{"formula": "CsCl-type cadmium(II) oxide", "xc": "RPA@r²SCAN", "formation energy from the elements [eV per atom]": -0.84, "expt.": "CdO (NaCl structure, Fm-3m): formation enthalpy -61 kcal/mol"}
{"formula": "TiRu2Ge", "sg": "P4/mmm", "xc": "PET-OMAD-S (machine-learned potential)", "formation energy from the elements [eV per atom]": -0.66}
{"formula": "Cs1 Na1 Se1", "sg": "P-6m2, no. 187", "xc": "vdW-DF-cx", "formation energy from the elements [eV per atom]": -1.23}
{"formula": "Cu1 La1 Y1 Zn1", "sg": "F-43m, no. 216", "xc": "GGA-PBEsol", "formation energy from the elements [eV per atom]": -0.19}
{"formula": "SrMg2P2", "sg": "P-3m1", "xc": "GGA-PBEsol", "formation energy from the elements [eV per atom]": -0.98}
{"formula": "Lu2Sn2O7", "sg": "C2/m", "xc": "SevenNet-l3i5 (machine-learned potential)", "formation energy from the elements [eV per atom]": -2.49}
{"formula": "BaSrO4", "sg": "Pmmm", "case": "1 + 1 superlattice", "xc": "mBEEF", "formation energy from the elements [eV per atom]": -2.14}
{"formula": "Nb2 Pt1 Ta2", "sg": "Cm, no. 8", "xc": "GGA-PBEsol", "formation energy from the elements [eV per atom]": -0.27}